Calculated properties

When Ta diffusion via vacancies in cubic AlRh (No. 221) (substitutional on the Al site, paired with V_Al) is calculated with r2SCAN (remark: not checked against measurements; may not be converged with the cell's size), the solute–vacancy binding energy (positive = attractive) is 0.24 eV. When a free-standing 0.46 nm diameter [100] nanowire of Nb (Im-3m) (3 atoms per repeat) is calculated with PBEsol on rescaled r2SCAN geometries (remark: not checked against measurements), the energy ΔE above the bulk crystalline phase (T = 0 K) is 2.668 eV/atom and the excess energy normalized by the nominal surface area at 0 K is 2.74 J m⁻². We ran r2SCAN ΔSCF on r2SCAN+rVV10 geometries on an Al atom (bonded to 3 C, and to O of the surface) of intact adsorbed AlMe3 on bare a-Al2O3 (areal coverage of 0.90 per square nanometer) (remark: its lab check passed, but had no case like this; one small patch, and a learned potential made the glass; at best metastable, as a reacted form is lower) and found that its ΔBE(Al 2p3/2) vs. the substrate peak is -1.00 eV, its Al 2p3/2 initial-state shift vs. the substrate line is -1.16 eV and its Al 2p3/2 XPS shift due to final-state effects, measured from the substrate's own peak is 0.16 eV. We ran ωB97M-V//ωB97X-D3(BJ) on the gas-phase abstraction Rh(MeCp)(chd) + Cl → Rh(cyclo[CH2CHCHCHCHCH])(MeCp) + HCl (chd: 1,3-cyclohexadiene) (remark: this method missed its lab check on activation energies) and found that its enthalpy of the doublet transition state relative to the separated reactants at 298 K is -68.1 kJ mol⁻¹. When a Ga atom (bonded to 6 O; 3.61 Å from the defect) at an O vacancy with one H 4.0 Å away (charge +1; as H on metal; the missing O was bonded to 3 Ga; the metals nearest to the vacant site are Ga at 1.7 Å, Ga at 2.1 Å, Ga at 2.4 Å, Ga at 3.0 Å and Ga at 3.4 Å) in a-GaZnO (Ga:Zn = 5:1) is calculated with HSE06 on r2SCAN geometries (remark: such values missed their lab check; a learned potential made the glass; includes a lasting rearrangement of the glass), the ⁷¹Ga quadrupole coupling C_Q (eQV_zz/h) is 19.5 MHz. We ran DD-r2SCAN on Pd on Sn's site in rutile SnO2 (P42/mnm) (net spin 1 μB at charge +1 and 0 μB at charge 0) (remark: such values missed their lab check) and found that its luminescence band width at 0 K for capture of an electron by the defect with charge +1 is 0.50 eV. We ran r2SCAN molecular dynamics on the recoil ejection of S from the surface of initially bare Cu(111), then modified (added S: 13.7 per nm²) (kick along the outward normal to the S atom, which has 4 S-Cu bonds to the surface and is outermost, 0.66 nm² cell at 0 K, one trajectory after a recoil of 7.492 eV) and found that its site-projected magnetic moment of the S (atomic spheres) at 8.14 fs is 0.00 μ_B, its site-projected magnetic moment of the S (atomic spheres) at 17.31 fs is 0.00 μ_B, its site-projected magnetic moment of the S (atomic spheres) at 26.71 fs is 0.00 μ_B, its site-projected magnetic moment of the S (atomic spheres) at 42.14 fs is 0.78 μ_B, its site-projected magnetic moment of the S (atomic spheres) at 63.4 fs is 0.93 μ_B and its site-projected magnetic moment of the S (atomic spheres) at 88.88 fs is 1.01 μ_B. When monoclinic (P21/c) HfO2 with La on 12.5% of the cation sites and compensating vacancies on 3.12% of the O sites, with the dopants filling adjacent cation planes in turn, normal to the polar phase's a axis (Hf28La4O62 cell at its equilibrium lattice parameters) is calculated with r2SCAN+rVV10 (remark: not checked against measurements), the min(apc, bpc, cpc) is 5.172 Å, the middle pseudocubic lattice parameter is 5.185 Å and the largest pseudocubic lattice parameter is 5.345 Å. We ran r2SCAN+rVV10 on a perovskite cell of 8 SrTiO3 units with co-substitution of 1 Sr by Ca and 1 Ti by Zr (P1, one SQS, σij = 0) (remark: not checked against measurements) and found that its O contribution to the valence band maximum is 0.98, its relative contribution of Ti orbitals to the CB edge is 0.92 and its relative contribution of O orbitals to the CB edge is 0.05. We ran LAK with a full core hole on r2SCAN geometries on an O atom (neighbours Zn at 2.04 Å (which has 4 O), Zn at 2.05 Å (4 O), Zn at 2.07 Å (4 O), In at 2.07 Å (4 O); 2.31 Å from the defect) at an O vacancy (charge +2; the missing O was bonded to 2 In and 2 Zn; nearest metals In at 2.1 Å, In at 2.2 Å, Zn at 2.4 Å, Zn at 2.7 Å and Zn at 3.3 Å) in a-InZnO (In:Zn = 1:1) (spectral broadening 1 eV, measured ZnO peak used as the energy calibration standard) (remark: such values missed their lab check; a learned potential made the glass) and found that its O K-edge onset energy (σ = 0.25 Mb) is 530.62 eV, its centroid energy of the O K-edge absorption spectrum between 528 and 548 eV is 538.28 eV, its energy of the 1st of 3 peaks in the oxygen K-edge X-ray absorption spectrum is 535.5 eV, its O K-edge photoabsorption peak location (no. 2 of 3) is 538.7 eV and its O K-edge photoabsorption peak location (no. 3 of 3) is 544.1 eV. We ran transition-state theory with Eckart tunneling on ωB97M-V//ωB97X-D3(BJ) (ωB97X-V for some structures) on the exchange of ligands between WOF4(g) and SiH3N(CH3)2(g) producing WO(N(CH3)2)F3(g) and SiH3F(g) (remark: not checked against measurements; overstated, as the saddle lies below the reactants) and found that its log₁₀ of the rate coefficient in cm³ molecule⁻¹ s⁻¹ at 100 °C in the high-pressure limit is -12.5, its log₁₀ of the rate coefficient in cm³ molecule⁻¹ s⁻¹ at 200 °C in the high-pressure limit is -13.2, its log₁₀ of the rate coefficient in cm³ molecule⁻¹ s⁻¹ at 300 °C in the high-pressure limit is -13.6 and its log₁₀ of the rate coefficient in cm³ molecule⁻¹ s⁻¹ at 400 °C in the high-pressure limit is -13.9. We ran r2SCAN ΔSCF on Cl on O's site next to Ge on Zr's site in monoclinic ZrO2 (P21/c) (charge -1, on the O site with 3 Zr at 2.05 to 2.16 Å, atom: Cl with 4 Zr at 2.40 to 3.24 Å, 1 Ge at 2.49 Å and 6 O at 2.74 to 2.97 Å, part of the defect) (remark: such values missed their lab check, which had only other elements) and found that its Cl 2p XPS chemical shift vs. Cl on the O site (q = +1) is -1.00 eV, its initial-state Cl 2p binding-energy shift with respect to the Cl_O defect with charge +1 is -0.82 eV and its final-state relaxation contribution to the Cl 2p BE shift (reference: Cl on the O sublattice at charge +1) is -0.18 eV. When H diffusion in bulk W is calculated with PBEsol (remark: the same calculation in r2SCAN missed its lab check), the total activation energy for diffusion is 0.21 eV. When the reaction PH2* → PH* + H* (decomposition of an adsorbed fragment; the group's H moves to a surface As atom that is three or more bonds from its site) at two bonded surface atoms (In-PH2 and As-H) on otherwise adsorbate-free InAs(110) surface (periodic surface cell, 1.57 nm²) is calculated with transition-state theory on RPBE//r2SCAN+rVV10 (remark: r2SCAN+rVV10 missed its lab check on barriers; the surface rearranged as it relaxed), the base-10 logarithm of the barrier-crossing rate constant in s⁻¹ at 400 °C is 0.4, the base-10 logarithm of the barrier-crossing rate constant in s⁻¹ at 550 °C is 2.4 and the base-10 logarithm of the barrier-crossing rate constant in s⁻¹ at 700 °C is 3.8. When interstitial C in Ta (P42/mnm) (under 1 bar each of CH4 and H2, if no compound forms) is calculated with r2SCAN+rVV10 on rescaled r2SCAN geometries (remark: the same calculation in r2SCAN missed its lab check on heats of solution; beyond the dilute limit, so only a formal value), the log₁₀ ceq (dissolved C atoms per host atom, T = 100 °C) is 5.4, the log₁₀ ceq (dissolved C atoms per host atom, T = 400 °C) is 5.2 and the log₁₀ ceq (dissolved C atoms per host atom, T = 800 °C) is 5.3. When an O atom (bonded to 2 In and 1 Ga; 3.43 Å from the defect) at interstitial H (charge +1; as a hydroxyl; nearest metals Zn at 2.4 Å, In at 2.6 Å, In at 2.7 Å, In at 2.8 Å and In at 3.4 Å) in amorphous In-Ga-Zn oxide (In:Ga:Zn = 3:1:1) is calculated with r2SCAN (remark: not checked against measurements; a learned potential made the glass; without the cell's charged background, about 0.2 eV higher per unit of positive charge; with the core hole its sign may differ), the ΔEB(O 1s, initial state) with respect to the pristine-film O average is 0.52 eV and the initial-state O 1s core-level binding energy shift relative to the same atom in the defect-free structure is 0.07 eV. When C-site Fe (Fe_C) in 4H-SiC (No. 186) (4H, C_k site, q=+1, 1 unpaired e⁻, Fe displaced off the lattice site (interstitial adjacent to a vacancy), without carrier scattering, Nd = 1×10²⁰ cm⁻³, isotropic average) is calculated with PBEsol (partly with r2SCAN force constants) + T-matrix and Boltzmann transport (remark: the same calculation in r2SCAN missed its lab check on dopants that give free carriers; the defect's scattering is probably a little low; leaves out scattering by the defect's spin or reorientation; may not be converged in the phonon mesh; from a small supercell, whose images affect the defect strongly), the κ_lat at 300 K with the defect modeled as a pure force-constant perturbation is 141 W m⁻¹ K⁻¹. We ran rev-vdW-DF2 + harmonic transition-state theory on inward diffusion of H at the Si-terminated Mo3Si(110) surface (the most weakly bound atom of an adsorbed layer of 10.3 H atoms/nm² (7 per cell), with the others left on the surface, from its most stable site on the surface to that up to 2.15 Å deep, no tunneling) (remark: not checked against measurements; a lower route may have been missed) and found that its log10 k (k in s⁻¹) at 200 °C is 2.2, its log10 k (k in s⁻¹) at 300 °C is 4.1 and its log10 k (k in s⁻¹) at 400 °C is 5.4. We ran HSE06 on a Zr–vacancy defect pair (Zr_Y–V_Y) in cubic Y2O3 (No. 206) (charge -1, spin 1/2, on the Y site with 6 O at a mean 2.28 Å and the Y site with 6 O at a mean 2.28 Å, about C1 symmetry, nucleus: Zr with 6 O at 1.98 to 2.28 Å, part of the defect, 5.71 Å from the atom with the most spin) (remark: this charge is never the stable one) and found that its ⁹¹Zr quadrupole coupling constant CQ is -34.4 MHz, its electric field gradient asymmetry parameter is 0.80 and its Voronoi atomic spin population ρ is 0.000 electrons. When an F atom (bonded to In of the surface) of reacted SF6 (split into F3S (with no bond to the surface), F (on In), F (on As) and F (on Ga)) on bare In0.5Ga0.5As(110) (coverage 0.69 per nm²) is calculated with r2SCAN ΔSCF on r2SCAN+rVV10 geometries (remark: not checked against measurements; the alloy is an ordered stand-in; other products may be lower), the F 1s BE shift (reference: F attached to S in SF6 vapor) is -5.68 eV, the initial-state contribution to the F 1s core-level shift relative to F bonded to S in gas-phase SF6 is -2.44 eV and the F 1s BE shift due to final-state effects, referenced to F bound to S in SF6 vapor is -3.24 eV. When a polar o-phase (Pca21) Hf0.5Zr0.5O2 (111) layer between two grounded Pt (111) contacts (6 cation planes thick, ordered alloy, fcc Pt strained to fit the film, abrupt single-domain model, polarization counted from cubic fluorite, with 1 O added for each outermost cation at its top interface, polarized away from the top interface, at the interface that the polarization points toward) is calculated with r2SCAN+rVV10 (remark: not checked against measurements; an electrode reconstructed), the number of contacts per unit area between film Zr and electrode Pt atoms is 15.5 per nm², the shortest Zr(film)–Pt(electrode) distance is 2.88 Å and the average Zr–Pt contact length (Zr in the film, Pt in the electrode) is 3.34 Å. We ran LAK on r2SCAN geometries on an O atom (bonded to 2 In and 2 Zn at 1.99 to 2.21 Å) in amorphous In-Zn oxide (In:Zn = 1:2) (defect-free, quenched sample 5) (remark: such values missed their lab check; a learned potential made the glass) and found that its ¹⁷O QCC (C_Q) is 2.77 MHz. When the band of the wag of NH2 bonded to Hf and Si (mixed with the rock of NH2 bonded to Si; Si-N stretch of NH2 bonded to Si; the lower in wavenumber of 2 such; one mode per cell) at the reacting site after the step N-H* + HfCl4 → N-HfCl3* + HCl on α-cristobalite SiO2(101) with 4.9 NH2 per nm² (1.6 nm² cell) is calculated with rev-vdW-DF2 (remark: such values missed their lab check in r2SCAN+rVV10; one of several forms of this termination; the product may have lower forms), the harmonic frequency ω is 884 1/cm. When the reaction MoH2Cp2* → MoHCp2* + H* on Si-terminated Mo5Si3(110) is calculated with harmonic transition-state theory on RPBE//rev-vdW-DF2 (remark: the reactant is unbound in this method, so this means little), the log10(k1/s⁻¹), forward step, T = 200 °C is 13.0, the log10(k1/s⁻¹), forward step, T = 300 °C is 13.1 and the log10(k1/s⁻¹), forward step, T = 400 °C is 13.1.